As2 P1 Te3 Y6 (space group C2/m, #12) | r2SCAN+rVV10 | second-order elastic constant C$_{11}$: 169 GPa | second-order elastic constant C$_{12}$: 24.7 GPa | second-order elastic constant C$_{13}$: 32.5 GPa | second-order elastic constant C$_{22}$: 139 GPa | second-order elastic constant C$_{23}$: 64.7 GPa | second-order elastic constant C$_{33}$: 130 GPa
Na1 S4 Ti1 V1 (space group Cm, #8) | r2SCAN shifted to the HSE06 gap | zero-frequency electronic refractive index: 3.37 | ion-clamped dielectric constant: 11.4 | refractive index at a wavelength of 589 nm: 2.59 | long-wavelength refractive-index anisotropy: 1.418 | optical birefringence at 589 nm: 1.249 | photon energy hν at the 1 per micron onset of direct absorption: 1.09 eV
Sc2Ti4Sn3C3 (space group C2/c) | r2SCAN | NN Ti–C separation: 2.12 Å | NN Sc–C separation: 2.27 Å | NN Sc–Sn separation: 3.01 Å
Br3 Cl3 Gd1 K3 (space group R3, #146) | r2SCAN+rVV10 | VB effective density of states at 300 K: 8.1e+20 per cm³ | VB1–VB2 splitting in the spin channel of the VBM: 0.00 eV | energy distance to the opposite-spin VBM: 0.05 eV
Ca4RhAg (space group P4/mmm) | r2SCAN | average Bader volume of Ca: 18.0 Å^3 | average Bader volume of Rh: 52.6 Å^3 | average Bader volume of Ag: 53.6 Å^3
Cs2LiVS4 (space group Fddd) | r2SCAN+rVV10 | calculated E$_g$^dir: 1.77 eV
C14H14CdN6O3S2 (space group C2/c) | r2SCAN+rVV10 | average Bader volume of Cd: 15.6 Å^3 | average Bader volume of C: 9.6 Å^3 | average Bader volume of O: 18.1 Å^3 | average Bader volume of N: 16.8 Å^3 | average Bader volume of H: 4.4 Å^3 | average Bader volume of S: 30.0 Å^3
Ac1 Au2 In2 (space group I4/mmm, #139) | r2SCAN | plasma frequency ω$_p$: 5.29 eV | root mean square (RMS) electron velocity on the Fermi surface: 7.71 ×10⁵ m/s | ρ$_{0λ}$ product: 14.2 ×10⁻¹⁶ Ω m² | lowest plasma frequency ω$_p$: 4.37 eV | largest principal plasma frequency: 5.70 eV | resistivity–mean free path product along the best axis: 12.2 ×10⁻¹⁶ Ω m²
As1 Au1 Ge1 (space group C2, #5) | r2SCAN | formation energy per atom: -0.10 eV per atom
LaBeGe2 (space group Cmcm) | r2SCAN | electric field gradient V$_{zz}$ at La: 0.72 ×10²¹ V/m² | EFG asymmetry parameter η at the La site: 0.26 | magnitude of the La quadrupole coupling constant: 3.60 MHz | highest zero-field quadrupole resonance frequency of the La nuclei: 0.766 MHz | electric field gradient V$_{zz}$ at Be: -0.05 ×10²¹ V/m² | EFG asymmetry parameter η at the Be site: 0.95
ilmenite-type silver bismuthate | r2SCAN | Pugh's ratio B/G: 8.02 | speed of sound (longitudinal): 3.58 km s⁻¹ | shear wave velocity: 1.17 km s⁻¹ | Debye velocity: 1.33 km s⁻¹ | Debye characteristic temperature: 162 K | minimum lattice thermal conductivity: 0.55 W/(m K)
Ni1 Pt2 Si1 (space group Fmmm, #69) | HSE06 | calculated band gap including spin-orbit coupling: 0.00 eV